{"formula": "Ag2RuO2F4", "sg": "C2/m", "case": "(001) surface, ending in O over Ag", "xc": "r2SCAN+rVV10", "surface energy [J/m²]": 0.4}